First-principles data

Crystal  Space group  Case  Theory  Remark  Result
rhombohedral Ga4AlP2As3  R3m  -2.25% biaxial strain parallel to (0001)  GFN1-xTB (tight binding)  -  E_strained − E_unstrained 10.28 meV/atom; mean biaxial stress (tension positive) -3.340 GPa
Pb4SnSe5  R-3m  -0.5% biaxial strain in the (0001) plane  DFT-PBEsol  -  E_strained − E_unstrained 0.342 meV/atom; mean biaxial stress (tension positive) -0.374 GPa
monoclinic CoNiGeSi  Pm  (001) in-plane biaxial strain of +2%, no out-of-plane cell relaxation  PET-OMat-S (machine-learned potential)  -  E_strained − E_unstrained 11.20 meV/atom; mean biaxial stress (tension positive) 6.760 GPa
hexagonal AlB2N3  P63mc  -0.5% biaxial strain parallel to (0001)  DFT (LDA)  -  E_strained − E_unstrained 0.898 meV/atom; mean biaxial stress (tension positive) -3.679 GPa
monoclinic InGa2P3  Cm  uniaxially strained by +2.25% along [100]  GFN1-xTB (tight binding)  -  E_strained − E_unstrained 3.390 meV/atom; uniaxial stress σ (positive in tension) 2.065 GPa
tetragonal Fe2PtNi9  P4/mmm  +3% biaxial strain parallel to (001)  MACE-MPA-0 (machine-learned potential)  -  E_strained − E_unstrained 14.76 meV/atom; mean biaxial stress (tension positive) 6.268 GPa
monoclinic NaLiMn2O4  P2  [001] axis strained by -3%, remaining dimensions unchanged  SevenNet-0+D3(BJ) (machine-learned potential)  -  E_strained − E_unstrained 4.960 meV/atom; uniaxial stress σ (positive in tension) -5.342 GPa
rutile tin(IV) oxide  P42/mnm  -0.8% biaxial strain parallel to (001)  rigid-ion Morse (force field)  -  E_strained − E_unstrained 1.950 meV/atom; mean biaxial stress (tension positive) -3.325 GPa
monoclinic AuAgPb3  C2  uniaxially strained by -4.5% along [001]  DFT-r2SCAN  doubtful  E_strained − E_unstrained -1.571 meV/atom
trigonal Ge3Si  P3m1  -1.5% biaxial strain parallel to (0001)  GFN1-xTB (tight binding)  -  E_strained − E_unstrained 5.336 meV/atom; mean biaxial stress (tension positive) -2.459 GPa
orthorhombic Mg3ZnO4  Cmmm  -1.2% biaxial strain parallel to (001)  DFT-PBE  -  E_strained − E_unstrained 3.050 meV/atom; mean biaxial stress (tension positive) -4.239 GPa
trigonal Ga2Al2Sb3P  P3m1  +3% biaxial strain parallel to (0001)  DFT-HSE06  doubtful: it includes the strain energy of another functional's geometry  E_strained − E_unstrained 16.46 meV/atom
SnSi4  Cm  +0.5% biaxial strain in the (010) plane  MACE-MPA-0 (machine-learned potential)  -  E_strained − E_unstrained 0.509 meV/atom; mean biaxial stress (tension positive) 0.714 GPa
Ba2ZrTiO6  Fm-3m  -0.5% uniaxial strain along [001]  optB88-vdW  doubtful: it includes the strain energy of another functional's geometry  E_strained − E_unstrained 1.906 meV/atom
Cu7Ni  Fm-3m  -1.6% biaxial strain in the (001) plane  GFN1-xTB (tight binding)  -  E_strained − E_unstrained 1.177 meV/atom; mean biaxial stress (tension positive) -1.022 GPa
GaAlO3  R32  -2.4% biaxial strain in the (10-10) plane  DFT-PBE  -  E_strained − E_unstrained 14.47 meV/atom; mean biaxial stress (tension positive) -10.21 GPa
cubic ScAl3N4  Pm-3m  uniaxially strained by +3% along [110]  DFT-PBEsol  -  E_strained − E_unstrained 11.31 meV/atom; uniaxial stress σ (positive in tension) 12.94 GPa
WMoSe4  -  sheet, +2.25% uniaxial strain in its plane, at right angles to a shortest lattice vector, other dimensions held  MACE-MPA-0 (machine-learned potential)  -  E_strained − E_unstrained 5.590 meV/atom; uniaxial stress as force per unit width (positive for tension) 2.441 N/m
WS2  -  sheet, +1% biaxial strain in its plane  SevenNet-0+D3(BJ) (machine-learned potential)  -  E_strained − E_unstrained 3.108 meV/atom; average in-plane stress σ_2D (+ tensile, − compressive) 1.694 N/m
monoclinic Mg2ZnCl6  C2/m  -1% biaxial strain parallel to (100)  PBE+D3(BJ)  -  E_strained − E_unstrained 0.950 meV/atom; mean biaxial stress (tension positive) -0.548 GPa
ZrTi3N4  Pm-3m  +2% uniaxial strain along [001]  MACE-MPA-0 (machine-learned potential)  -  E_strained − E_unstrained 5.236 meV/atom; uniaxial stress σ (positive in tension) 7.750 GPa
molybdenum(IV) selenide  -  ultrathin sheet, isotropic in-plane strain of +3%  DFT-PBEsol  -  E_strained − E_unstrained 22.60 meV/atom; average in-plane stress σ_2D (+ tensile, − compressive) 3.844 N/m
stannite Cu2HgSiTe4  I-42m  +0.75% uniaxial strain along [110]  DFT-PBE  -  E_strained − E_unstrained 0.173 meV/atom
tetragonal Cr2As  P4/nmm  +1% biaxial strain parallel to (001)  PET-OMat-S (machine-learned potential)  -  E_strained − E_unstrained 1.781 meV/atom; mean biaxial stress (tension positive) 1.957 GPa